- β-Si3N4(0001) slab carrying 6.0 OH and 6.0 NH surface groups per nm², reaction O-[C3H9Si]* + Ru(EtCp)2 → O-Ru(EtCp)* + [C3H9Si]EtCp (Ru(EtCp)2 = bis(ethylcyclopentadienyl)ruthenium) at a full inhibitor layer of (dimethylamino)trimethylsilane (bound by SiMe3(NMe2) + H* → SiC3H9* + C2H7N; 2.0 per nm²), less one molecule per cell,, at a gas pressure of 10 Pa, in a 1.50 nm² simulation cell: transition-state theory on HSE06-D3(BJ)//r2SCAN+rVV10 (remark: not checked against measurements; from a constrained structure, not a true saddle; the final products' energy is unknown; the slab has a lower form; with estimated vibrations) base-10 logarithm of the per-site net rate in s⁻¹ at 150 °C, assuming no competing reactions -59.4, base-10 logarithm of the per-site net rate in s⁻¹ at 250 °C, assuming no competing reactions -48.2, base-10 logarithm of the per-site net rate in s⁻¹ at 350 °C, assuming no competing reactions -40.7